When the initial uptake of (cyclopentadienyl)tris(dimethylamido)hafnium after the inhibitor thiophene (100 Pa; a layer with a one-molecule gap in each cell wherever it stays) on pristine Ru(0001) compared to a-HfO2 with a surface OH density of 6.7 per nm² (precursor at 10 Pa) is calculated with transition-state theory on optB88-vdW//r2SCAN+rVV10 (no better than guessing on published processes) (remark: r2SCAN+rVV10 missed its lab check on sticking probabilities; first steps on ideal surfaces, not a film's selectivity; one patch of a glass that a learned potential made; this approach missed its lab check on selectivity; uptake on Ru(0001) may be too high), the log10 of the uptake rate on Ru(0001) over that on HfO2 (150 °C) is -0.7, the log10 of the uptake rate on Ru(0001) over that on HfO2 (250 °C) is -2.5 and the log10 of the uptake rate on Ru(0001) over that on HfO2 (350 °C) is -3.8.